## Fe2VSi (Fm-3m)
r²SCAN results
bulk modulus B0: 209 GPa

## CsSc3O5 (P-6m2)
r²SCAN results
bulk modulus B0: 132 GPa

## Sm3Si6N11 (P4bm)
r²SCAN results
bulk modulus B0: 159 GPa

## ZrMnSi (P-62m)
r²SCAN results
bulk modulus B0: 128 GPa

## Ni4Zn3Ga (I4/mmm)
GGA-PBEsol results
bulk modulus B0: 175 GPa

## Hf3Os2Au2 (I4/mmm)
r²SCAN results
bulk modulus B0: 208 GPa

## BaCuGa (P2_13)
r²SCAN results
bulk modulus B0: 46 GPa

## CsHf3Sn2Bi3 (P6/mmm)
r²SCAN+rVV10 results
bulk modulus B0: 40 GPa

## MoSb2O6(SO4)2 (R-3)
r²SCAN+rVV10 results
bulk modulus B0: 49 GPa

## LiBaBeO(BO3) (P31c)
r²SCAN results
bulk modulus B0: 101 GPa

## Zn4Be3H4Te5 (P1)
r²SCAN+rVV10 results
bulk modulus B0: 43 GPa

## Cd2Al6Te11 (C2)
r²SCAN+rVV10 results
bulk modulus B0: 33 GPa

## HfZrC (F-43m)
r²SCAN results
bulk modulus B0: 142 GPa

## DyInS2 (R-3m)
r²SCAN+rVV10 results
bulk modulus B0: 49 GPa

## CuGa5S8 (P-4)
r²SCAN results
bulk modulus B0: 53 GPa

## Mo3Ge5 (P-4n2)
r²SCAN results
bulk modulus B0: 169 GPa

## Sc5GeNb18S36 (P312)
r²SCAN+rVV10 results
bulk modulus B0: 91 GPa

## Ca5La5Ge6 (Amm2)
r²SCAN results
bulk modulus B0: 48 GPa

## Y4AlSi3 (I4/mcm)
r²SCAN results
bulk modulus B0: 79 GPa

## CsSc6Ir6Al2Te2 (P-4m2)
r²SCAN results
bulk modulus B0: 68 GPa

## LiLa3SnTe3 (Pm-3m)
r²SCAN+rVV10 results
bulk modulus B0: 49 GPa

## Fe10O11 (C2)
r²SCAN+U+rVV10 results
bulk modulus B0: 143 GPa

## LaC6 (P6_3/mmc)
r²SCAN+rVV10 results
bulk modulus B0: 192 GPa

## Ba3Ag2O4Br2 (I4/mmm)
r²SCAN+rVV10 results
bulk modulus B0: 65 GPa